hexagonal MgY<sub>2</sub>Te<sub>4</sub> (P-6m2, no. 187), neutral point defect V<sub>Te</sub> (4-fold site), 28-atom supercell, elemental reference states
functional: GGA-PBEsol
remark: doubtful: it includes the strain energy of another functional's geometry
E<sub>form</sub>: 3.70 eV

monoclinic ZrMoTe<sub>4</sub> (P2<sub>1</sub>/m, no. 11), neutral point defect V<sub>Te</sub> (site 4 of 4), 24-atom supercell, elemental reference states
functional: PET-MAD-S 1.6 (machine-learned potential)
remark: doubtful: it includes the strain energy of another functional's geometry
E<sub>form</sub>: 1.98 eV

monoclinic Ti<sub>5</sub>SnN<sub>6</sub> (C2/m, no. 12), neutral point defect V<sub>Ti</sub> (site 3 of 3), 24-atom supercell, elemental reference states
functional: GGA-PBE
E<sub>form</sub>: 2.31 eV

monoclinic Bi<sub>2</sub>BrI<sub>5</sub> (Cm, no. 8), neutral point defect Br<sub>I</sub> (site 1 of 3), 24-atom supercell, elemental reference states
functional: MACE-MPA-0+D3(BJ) (machine-learned potential)
E<sub>form</sub>: -0.28 eV

orthorhombic ZrBeSi (Cmcm, no. 63), neutral point defect Be<sub>Si</sub>, biaxial ε<sub>∥</sub> = +0.75%, (10-10) plane in the ordered lattice's basis, cell size 24 atoms, μ<sub>i</sub> at pure-element values
functional: GGA-PBEsol
E<sub>form</sub>: 1.55 eV

monoclinic Cd<sub>4</sub>SSe<sub>3</sub> (Cm, no. 8), neutral point defect Se<sub>S</sub>, 32-atom supercell, elemental reference states
functional: r²SCAN
remark: doubtful: it includes the strain energy of another functional's geometry
E<sub>form</sub>: 0.17 eV

hexagonal Hg<sub>2</sub>STe (P6<sub>3</sub>mc, no. 186), neutral point defect V<sub>S</sub>, 32-atom supercell, elemental reference states
functional: GGA-PBEsol
E<sub>form</sub>: 1.18 eV

chalcopyrite magnesium silicon phosphide (I-42d, no. 122), neutral point defect V<sub>P</sub>, 32-atom supercell, elemental reference states
functional: r²SCAN
remark: doubtful: it includes the strain energy of another functional's geometry
E<sub>form</sub>: 3.32 eV